According to r2SCAN, a substitutional Au impurity at the In site in CuAu-ordered CuInS<sub>2</sub> (P-4m2) (1 of 8 replaced) (remark: doubtful: the moment doesn't fit the electron count, so bands are partly filled on this k-mesh) has a total spin magnetic moment of the cell of 0.842 Bohr magnetons and a maximum spin magnetic moment on a single atom of 0.091 Bohr magnetons.